{"compound": "(110) tetragonal Zr2NbIn surface", "space_group": "P4/mmm, #123", "system": "9.9-Å-thick slab", "method": "rMS-RPBEl", "density of states within about 0.2 eV of the Fermi level [states/eV per atom]": 1.298}
{"compound": "Ti2Nb2C3N", "space_group": "R-3m", "system": "(11-20) surface, 6.2 Å film", "method": "r2SCAN", "surface energy [J/m²]": 3.26}
{"compound": "monoclinic PoHgSe2", "space_group": "C2/m, #12", "method": "HSEsol", "computed smallest direct gap [eV]": 1.091, "hole mass (harmonic mean over directions) [m_e]": 0.494}
{"compound": "(100) tetragonal Ca2Rh surface", "space_group": "I4/mcm, #140", "system": "10.4-Å-thick slab", "method": "r2SCAN", "surface energy [J/m²]": 0.53}